Q: What does PBEsol ΔSCF on r2SCAN+rVV10 geometries give for a C atom (bonded to O and 2 C) of intact adsorbed acetone on O-covered Ir(111) (0.25 ML, fcc sites, 2×2) (at a coverage of 0.98/nm²)?
A: The core-level C 1s binding energy (from the Fermi level, calibrated to one measured line) is 286.01 eV.

Q: What does r2SCAN+rVV10 give for atomic H adsorbed on diamond(100)-(2×1), with one H on each dimer atom (surface coverage 0.99 /nm²)?
A: The shortest nonbonded distance from adsorbate H to surface H is 2.28 Å.

Task: estimate the r²SCAN result for wurtzite AlN with In on 8.33% of the cation sites ((0001) film at 0% biaxial strain, one quasi-random Al44In4N48 cell, single domain) (remark: the same calculation in r2SCAN+rVV10 missed its lab check).
Answer: piezoelectric constant d33,f of a clamped film (along its normal) 3.76 pm/V

Task: estimate the r2SCAN+rVV10//rev-vdW-DF2 result for AlHBr adsorbed on W(110) (remark: the same calculation in rev-vdW-DF2 missed its lab check; some starts fell apart, so it may be short-lived).
Answer: formation energy (against Al(s) and HBr(g)) -3.34 eV

Task: estimate the a collision-limit estimate on CCSD(T)//PBE0-D3(BJ) result for the gas-phase reaction Ga(SH)3 → Ga(SH)2 + SH (remark: not checked against measurements).
Answer: log10 of an upper bound on the high-pressure rate constant in s⁻¹ (200 °C) -19.4, log10 of an upper bound on the high-pressure rate constant in s⁻¹ (300 °C) -12.9 and log10 of an upper bound on the high-pressure rate constant in s⁻¹ (400 °C) -8.3

Q: What does r²SCAN give for In on Ti's site in TiSi2 [Fddd] (with a the shortest axis and c the longest)?
A: The relaxation volume (192-site supercell) is 10.7 Å³, the distance from the defect atom to the nearest Si atom is 2.72 Å and the Bader charge of the In defect atom is 0.36 e.

Q: What does r2SCAN ΔSCF on r2SCAN+rVV10 geometries give for an F atom (in a molecule with no bond to the surface; bonded to Cl; one of 2 alike) of intact adsorbed ClF3 on Al2O3 (amorphous, 7.2 surface F per nm²) (at a coverage of 0.90/nm²) (remark: its lab check passed, but had no case like this; one small patch, and a learned potential made the glass; the surface is metastable, as it has a lower form; partly dissociated, with a bond stretched by over 18%; a bond of the surface opens; less sure, as electrons probably drifted into a level that the hole pulls down)?
A: The core-level F 1s binding energy (from the vacuum level of the adsorbate-free surface, calibrated to one measured line) is 694.02 eV.

Q: What does r²SCAN give for an O atom (bonded to 2 In and 2 Ga; 2.50 Å from the defect) at an O vacancy holding one H (charge +1; as H on metal; the missing O was bonded to 1 In and 3 Ga; nearest metals Ga at 2.0 Å, In at 2.3 Å, Ga at 2.4 Å, Ga at 2.9 Å and In at 3.6 Å) in amorphous ternary oxide containing indium and gallium in a mole ratio of 1 to 5 (remark: such values missed their lab check; a learned potential made the glass)?
A: The quadrupole coupling C_Q of ¹⁷O is -2.62 MHz and the field-gradient asymmetry η is 0.52.